Calculated properties

| Formula | Space group | Case | Theory | Result | expt. |
|---|---|---|---|---|---|
| Na2RhAs | #63 | spin-paired calculation | r2SCAN | crystal density 4.38 g cm⁻³; atomisation energy per atom 2.92 eV per atom; density of states at the Fermi energy 0.94 per eV per atom | - |
| Na2Bi | #190 | - | r2SCAN | crystal density 4.83 g cm⁻³; formation energy with respect to competing phases 7 meV/atom; atomisation energy per atom 1.94 eV per atom; density of states at the Fermi energy 0.21 per eV per atom | - |
| ZrCu2 | #139 | - | r2SCAN | crystal density 7.93 g cm⁻³; atomisation energy per atom 4.61 eV per atom; density of states at the Fermi energy 0.37 per eV per atom | - |
| Cu2UO2(PO4)2 | #12 | - | r2SCAN | crystal density 4.98 g cm⁻³; formation energy with respect to competing phases -45 meV/atom; atomisation energy per atom 5.46 eV per atom | - |
| Mo5O14Cl2 | #8 | - | r²SCAN+rVV10 | crystal density 4.21 g cm⁻³; formation energy with respect to competing phases 29 meV/atom; atomisation energy per atom 5.42 eV per atom | - |
| ZrMnCoRh | #216 | - | r2SCAN | crystal density 8.41 g cm⁻³; atomisation energy per atom 5.27 eV per atom; density of states at the Fermi energy 0.399 per eV per atom | - |
| Ta3BN | #63 | - | r²SCAN+rVV10 | crystal density 15.14 g cm⁻³; formation energy with respect to competing phases 46 meV/atom; atomisation energy per atom 8.19 eV per atom; density of states at the Fermi energy 0.31 per eV per atom | - |
| Fe2Si2O5(OH)4 | P1 | - | r²SCAN+U | crystal density 3.00 g cm⁻³; formation energy with respect to competing phases 32 meV/atom | - |
| NaCl-type scandium phosphide | - | - | r2SCAN | crystal density 3.35 g cm⁻³; formation energy with respect to competing phases -267 meV/atom; atomisation energy per atom 5.40 eV per atom; density of states at the Fermi energy 0.10 per eV per atom | density 3.364 g/cm³ (X-ray), cohesive energy 1062 kJ/mol (heats of formation) |
| K5AgBi2 | #166 | - | r²SCAN+rVV10 | crystal density 3.93 g cm⁻³; formation energy with respect to competing phases 1 meV/atom; atomisation energy per atom 2.06 eV per atom | - |
| Cr3(BO3)2 | #10 | - | r²SCAN+U | crystal density 3.39 g cm⁻³; formation energy with respect to competing phases 154 meV/atom | - |
| potassium dithionate (K2S2O6) | #186 | - | PBE | crystal density 2.17 g cm⁻³; formation energy with respect to competing phases 27 meV/atom; atomisation energy per atom 4.29 eV per atom | K2S2O6 (hexagonal, P321): density 2.27 g/cm³ |
| CaOs2B2 | #43 | - | r2SCAN | crystal density 10.06 g cm⁻³; formation energy with respect to competing phases 40 meV/atom; atomisation energy per atom 6.45 eV per atom; density of states at the Fermi energy 0.20 per eV per atom | - |
| VNiSi | #62 | - | r2SCAN | crystal density 6.26 g cm⁻³; formation energy with respect to competing phases -51 meV/atom; atomisation energy per atom 5.28 eV per atom; density of states at the Fermi energy 0.24 per eV per atom | - |
| Cu2PtCl6 | #12 | - | r²SCAN+rVV10 | crystal density 4.54 g cm⁻³; formation energy with respect to competing phases 21 meV/atom; atomisation energy per atom 3.18 eV per atom | - |
| cinnabar-type mercuric selenide | #152 | - | optB86b-vdW | crystal density 8.79 g cm⁻³; formation energy with respect to competing phases -119 meV/atom | HgSe (sphalerite, F-43m): density 8.25 g/cm³ |